Simulation summary

Within AM05, Pd3Ga7 (Im-3m) (remark: doubtful: it includes the strain energy of another functional's geometry) is found to have a formation energy from the elements of -0.43 eV per atom.

MgAu5Sn (P4/mmm) was studied in r2SCAN, where its formation energy from the elements equals -0.22 eV per atom.

RbKSc2S4 (P-6m2) was studied in TM, where its formation energy from the elements equals -1.88 eV per atom.

NiPtCu12 (P-1) was studied in LDA (remark: doubtful: it includes the strain energy of another functional's geometry), where its formation energy from the elements equals 0.00 eV per atom.

Within PET-MAD-S 1.6 (machine-learned potential), Na4SrAs2 (R-3m) is found to have a formation energy from the elements of -0.74 eV per atom.

Hf3Cr2C2N3 (I4mm) was studied in PBEsol, where its formation energy from the elements equals -1.02 eV per atom.

Within WC, ordered Ta0.5Nb0.5P (Pc) (remark: doubtful: it includes the strain energy of another functional's geometry) is found to have a formation energy from the elements of -1.06 eV per atom.

Within r2SCAN, HfNb5WN7 (I4mm) is found to have a formation energy from the elements of -1.15 eV per atom.

Within LAK, Cs4TaNb3N8 (P-4) (remark: doubtful: it includes the strain energy of another functional's geometry) is found to have a formation energy from the elements of -1.05 eV per atom.

Within r2SCAN, B7P2AsSb4 (R3m) is found to have a formation energy from the elements of 0.17 eV per atom.

Within TM, CrVAl (I4mm) (remark: doubtful: it includes the strain energy of another functional's geometry) is found to have a formation energy from the elements of -0.17 eV per atom.

Within revTPSS, NbMoTe4 (Amm2) (remark: doubtful: it includes the strain energy of another functional's geometry) is found to have a formation energy from the elements of -0.38 eV per atom.

La2ZnSb4 (P-4m2) was studied in r2SCAN, where its formation energy from the elements equals -0.95 eV per atom.

Within HSE06, Bi2AsTe (R-3m) is found to have a formation energy from the elements of 0.00 eV per atom.

Within HSE06, Cd5PbS5Te (P3m1) is found to have a formation energy from the elements of -0.62 eV per atom.

Within PET-OMat-S (machine-learned potential), ZrNbAg12Sb2 (I4/mmm) is found to have a formation energy from the elements of 0.13 eV per atom.

Within HSE06, Nb3SnS6 (P6322) (remark: doubtful: it includes the strain energy of another functional's geometry) is found to have a formation energy from the elements of -1.16 eV per atom.

Within r2SCAN, Ti4CoGa3 (Pmm2) is found to have a formation energy from the elements of -0.43 eV per atom.

ordered ZnS0.5Se0.5 (I41/amd) was studied in PBEsol, where its formation energy from the elements equals -0.46 eV per atom.

MoRuGe (P-6m2) was studied in PBEsol, where its formation energy from the elements equals -0.20 eV per atom.

Within PBEsol, Ca3Sc2O7 (I4/mmm) is found to have a formation energy from the elements of -2.80 eV per atom.

Within PET-OMat-S (machine-learned potential), RbIn2GaI4 (P2/m) is found to have a formation energy from the elements of -0.79 eV per atom.

YAlPAs (Cm) was studied in PBEsol, where its formation energy from the elements equals -0.79 eV per atom.

Within r2SCAN, Y2Sc2BiTe3 (Cmmm) is found to have a formation energy from the elements of -1.30 eV per atom.

Within rMS-RPBEl, Hf4Pt3Ag (Pm) is found to have a formation energy from the elements of -0.88 eV per atom.

Fe2Ni3Cu (P4/mmm) was studied in r2SCAN (remark: doubtful: it includes the strain energy of another functional's geometry), where its formation energy from the elements equals -0.04 eV per atom.

SrCdYTaO6 (F-43m) was studied in vdW-DF-cx, where its formation energy from the elements equals -2.68 eV per atom.

Hf4Mo (R-3m) was studied in rev-vdW-DF2 (remark: doubtful: it includes the strain energy of another functional's geometry), where its formation energy from the elements equals 0.01 eV per atom.

Co4AuGa5 (P4/mmm) was studied in r2SCAN, where its formation energy from the elements equals -0.16 eV per atom.

Within LDA, Pd2AuIn (P4/mmm) is found to have a formation energy from the elements of -0.47 eV per atom.

Within PBEsol, FeCo3Ag (Cmcm) is found to have a formation energy from the elements of 0.26 eV per atom.

Within r2SCAN, Sr2AuO2I (R-3m) (remark: doubtful: two programs disagree under PBEsol) is found to have a formation energy from the elements of -2.15 eV per atom.